DFT results

## cubic LiZrNiIn (No. 216), neutral indium antisite on the nickel site, supercell of 32 atoms
r2SCAN+rVV10 results
remark: doubtful: the moment doesn't fit the electron count, so bands are partly filled on this k-mesh
calculated widest band gap in the vicinity of the Fermi level: 0.655 eV
calculated HOMO-LUMO energy gap ΔE_HL: 0.000 eV